Simulation summary

transition-state theory on HSE06-D3(BJ)//r²SCAN+rVV10 gives the reaction O-H* + HfCl4 → O-HfCl3* + HCl at a full inhibitor layer of butanethiol (bound by BuSH + OH* → C4H9S* + H2O; 5.8 per nm²), less one molecule per cell, on OH-terminated hexagonal La₂O₃(0001) at a coverage of 10.0 OH nm⁻² (cell footprint 1.20 nm², gas pressure set to 10 Pa) (remark: not checked against measurements; from a constrained structure, not a true saddle; the separated products may be too high; the slab has a lower form; the surface has many forms, and lower ones may exist; the true top may be higher; with estimated vibrations) a log10 of the net rate per site in s⁻¹, ignoring competing reactions (150 °C) of 3.3, a log10 of the net rate per site in s⁻¹, ignoring competing reactions (250 °C) of 2.6 and a log10 of the net rate per site in s⁻¹, ignoring competing reactions (350 °C) of 2.2.